Computed values

* L10 MnGa: LDA net spin moment 1.26 μ_B/atom
* CaBeTiPb2 (#129): GGA-PBE net spin moment 0.28 μ_B/atom